First-principles data

When the gas-phase reaction Sc(NEtMe)3 → ScH(NEtMe)2 + MeN=CHMe is calculated with ωB97M(2)//PBE0-D3(BJ) (remark: not checked against measurements), the enthalpy of reaction at 298 K is 183.2 kJ/mol. We ran PBE0-D3(BJ)//ωB97X-D3(BJ) on the gas-phase reaction RuO4 + Si(NH2)3 → RuO3 + Si(O)(NH2)3 (second reactant: a molecular model of a K centre, which is a threefold Si with an unpaired electron; surface modeled: silicon nitride) (remark: not checked against measurements; the pair has a much lower bound form, so the molecule may stay on the site instead) and found that its ΔH_rxn at 298 K is -123.2 kJ/mol. When the gas-phase conversion of RhH(CO)4 to RhCl(CO)4 via protonolysis by HCl with release of H2 is calculated with CCSD(T)//ωB97X-D3(BJ) (remark: the same calculation in ωB97M-V missed its lab check on transition metals' reaction enthalpies), the ΔH_rxn at 298 K is 10.7 kJ/mol. We ran r²SCAN-D4//PBE0-D3(BJ) on the gas-phase reaction Cu(dmap)2 → Cu(CH3N(CH3)CH2CHO)(dmap) + CH3 (dmap: 1-dimethylamino-2-propoxide) (remark: not checked against measurements; a species has a lower, rearranged form) and found that its enthalpy of reaction at 298 K is 284.4 kJ/mol. When ScBr3 + SiCl2 → Sc(SiBrCl2)Br2 (insertion, gas phase) is calculated with r²SCAN-D4//ωB97X-D3(BJ) (remark: the same calculation in ωB97M-V missed its lab check on transition metals' reaction enthalpies; the bond is only partly broken in the product), the ΔH_rxn at 298 K is -102.5 kJ/mol. When the gas-phase reaction Ru(C2H5)Cp(CO)2 + SiH3OH → Ru(OSiH3)Cp(CO)2 + C2H6 (second reactant: a molecular model of a lone silanol, in its smallest model; surface modeled: silica) is calculated with PW6B95-D3(BJ)//ωB97X-D3(BJ) (remark: not checked against measurements), the ΔH_rxn at 298 K is -11.2 kJ/mol. We ran ωB97M-V//ωB97X-D3(BJ) on the gas-phase oxidative addition Ru(dmbd)(CO)2 + H2 → RuH2(dmbd)(CO)2 (dmbd: 2,3-dimethylbutadiene) (remark: this method missed its lab check on transition metals' reaction enthalpies; a species has a lower, rearranged form; the path may end in a higher isomer of the product) and found that its ΔH_rxn at 298 K is -57.9 kJ/mol, its ΔG_r at 1 bar and 100 °C is -11.8 kJ/mol, its ΔG_r at 1 bar and 200 °C is 0.5 kJ/mol, its ΔG_r at 1 bar and 300 °C is 13.0 kJ/mol and its ΔG_r at 1 bar and 400 °C is 25.4 kJ/mol. We ran PBE0-D3(BJ)//ωB97X-D3(BJ) on the gas-phase oxidative addition Ru(CH3)Cp(CO) + HCl → RuH(CH3)CpCl(CO) (remark: the same calculation in ωB97M-V missed its lab check on transition metals' reaction enthalpies; a species has a lower, rearranged form) and found that its ΔH_rxn at 298 K is -98.7 kJ/mol. When the gas-phase reaction Ru(EtCp)(dmpd) + Si(OH)(NH2)3 → Ru(OSi(NH2)3)(EtCp) + Hdmpd (second reactant: a molecular model of a silanol on nitride; surface modeled: silicon nitride; Hdmpd: 2,4-dimethyl-1,3-pentadiene, dmpd: 2,4-dimethylpentadienyl) is calculated with r²SCAN-D4//ωB97X-D3(BJ) (remark: not checked against measurements; the new group bends back onto the metal, which a surface may not allow), the ΔH_rxn at 298 K is 116.9 kJ/mol. When the gas-phase reaction ZnCl2 + NH3 → ZnCl(NH2) + HCl is calculated with CCSD(T)//PBE0-D3(BJ) (remark: not checked against measurements), the enthalpy of reaction at 298 K is 96.0 kJ/mol. We ran rev-vdW-DF2//PBE0-D3(BJ) on the gas-phase reaction AlH2(CH2CHCH2) → AlH + CH3CHCH2 (remark: the same calculation in ωB97M-V missed its lab check) and found that its enthalpy of reaction at 298 K is 133.2 kJ/mol. We ran PBE0-D3(BJ)//ωB97X-D3(BJ) on the reaction RhCl(CO)2(g) + Si2Cl6(g) → Rh(SiCl3)(CO)2(g) + SiCl4(g) (remark: not checked against measurements) and found that its ΔH_rxn at 298 K is -71.4 kJ/mol. We ran r²SCAN-D4//ωB97X-D3(BJ) on the gas-phase protolysis NiCl2 + HCOOH → Ni(HCOO)Cl + HCl (remark: the same calculation in ωB97M-V missed its lab check on transition metals' reaction enthalpies) and found that its ΔH_rxn at 298 K is 6.9 kJ/mol. When the gas-phase reaction Hf(MeCp)(OiPr)3 → Hf(MeCp)H(OiPr)2 + Me2CO is calculated with ωB97M(2)//PBE0-D3(BJ) (remark: not checked against measurements), the enthalpy of reaction at 298 K is 202.8 kJ/mol. When the gas-phase reaction TiCp2Me2 + H2 → TiCp2HMe + CH4 is calculated with CCSD(T)//PBE0-D3(BJ) (remark: not checked against measurements), the enthalpy of reaction at 298 K is -44.0 kJ/mol. We ran ωB97M-V//ωB97X-D3(BJ) on the gas-phase reaction HfCpCl3 + cyclo[OSiH2OSiH2OSiH2OSiH2] → Hf(OSiH2OSiH2OSiH2OSiH2(cyclo[CHCHCHCHCH]))Cl3 (second reactant: a molecular model of a siloxane ring of four Si; surface modeled: silica) (remark: not checked against measurements; the new group bends back onto the metal, which a surface may not allow) and found that its ΔH_rxn at 298 K is 52.6 kJ/mol, its ΔG_r at 1 bar and 100 °C is 124.0 kJ/mol, its ΔG_r at 1 bar and 200 °C is 143.9 kJ/mol, its ΔG_r at 1 bar and 300 °C is 163.6 kJ/mol and its ΔG_r at 1 bar and 400 °C is 183.3 kJ/mol.